First-principles data

Measurements on BaGe2 (orthorhombic, Pnma) find a band gap of 1.0 eV.
Task: estimate the HSE06 result for BaGe2 (barium digermanide) [#212].
Answer: calculated band gap 0.5 eV

Q: What does r2SCAN give for WNiP2 [#31]?
A: The calculated band gap is 0.0 eV.

Q: What does HSE06 give for Cs3C14 [#2]?
A: The calculated band gap is 0.0 eV.

Task: estimate the r2SCAN result for FeIr8 [#139].
Answer: calculated band gap 0.0 eV

Task: estimate the r2SCAN+rVV10 result for LaBi26MnSe18S3 [#146].
Answer: calculated band gap 0.0 eV

Q: What does r2SCAN give for WNi6Sb [#164]?
A: The calculated band gap is 0.0 eV.

Q: What does HSE06 give for GdScTeO6 [#150]?
A: The calculated band gap is 5.0 eV.

Task: estimate the DD-RSH-CAM with spin-orbit coupling result for Ti2RuIr2Ge2 [#160].
Answer: calculated band gap 0.9 eV

Task: estimate the r2SCAN+rVV10 result for GdAgHg2Cd12S16 [#121].
Answer: calculated band gap 1.0 eV

Measurements on TiS2 (P-3m1) find an optical gap of 0.7 eV (C6, 298 K, Ti1+xS2, x near 0).
Q: What does HSE06 give for 1T-titanium(IV) sulfide [#164]?
A: The calculated band gap is 0.5 eV.

Q: What does HSE06 give for beta-germanium(IV) nitride?
A: The calculated band gap is 3.7 eV.

Q: What does r2SCAN+rVV10 give for ZnInAsTe [Pmn21]?
A: The calculated band gap is 0.8 eV.

Q: What does HSEsol give for NaBa4Lu3H6O6 [#14]?
A: The calculated band gap is 4.0 eV.

Q: What does HSE06 give for NaSbTe3O12·H2O [#1]?
A: The calculated band gap is 2.1 eV.

Task: estimate the HSE06 result for SrLaMgSbO6 [#4].
Answer: calculated band gap 5.5 eV

Q: What does r2SCAN give for Al24SnGe4TcO48 [#8]?
A: The calculated band gap is 1.6 eV.

Q: What does HSE06 give for Li2BeS2 [Ibam]?
A: The calculated band gap is 5.0 eV.

Task: estimate the HSE06 result for Ba24Ir(BO3)8P7 [#164].
Answer: calculated band gap 2.0 eV

Q: What does HSE06 give for K2HfTe3 [C2/m]?
A: The calculated band gap is 2.0 eV.

Q: What does HSE06 give for NdTaO4 [P21/c] (remark: 4f levels left out)?
A: The calculated band gap is 5.3 eV.

Task: estimate the HSE06 result for Fe2GeSi [#123].
Answer: calculated band gap 0.0 eV

Q: What does r2SCAN give for TaWSi3P [Amm2]?
A: The calculated band gap is 0.0 eV.

Task: estimate the HSE06 result for chalcopyrite BeSnAs2 [I-42d].
Answer: calculated band gap 1.3 eV

Q: What does r2SCANh give for Cu3VTe4 (copper vanadium telluride) [#215]?
A: The calculated band gap is 1.2 eV.